compound, system, theory, remark, "defect-induced C 1s BE shift without final-state effects (one atom 2.8 Å from the defect center, lower signed value of the 2 site types there) [eV]", initial-state C 1s core-level shift (CLS) in binding energy due to the defect for a single atom at 2.8 Å from its centre (higher in value of 2 inequivalent sites there) [eV], defect-induced initial-state O 1s core-level shift for one atom 3.1 Å from the defect center [eV], defect-induced initial-state C 1s core-level shift for one atom 3.2 Å from the defect center [eV], defect-induced initial-state C 1s core-level shift for one atom 3.3 Å from the defect center [eV], defect-induced initial-state O 1s core-level shift for one atom 3.4 Å from the defect center [eV]
TaC(001)/m-HfO2(001)/TaC(001) MIM structure, "O vacancy (2.1 Å into the monoclinic HfO2(001) from the electrode's outer plane; nearest its centre are Hf at 1.8 Å, Ta at 2.2 Å and Hf at 2.2 Å) in a stack", PBEsol on r²SCAN geometries, "atoms' shifts narrowly missed their lab check; one small model of the interface; the stack has a lower, rebuilt form; atoms move off their sites", 0.13, 0.34, 0.23, 0.10, -0.33, -0.16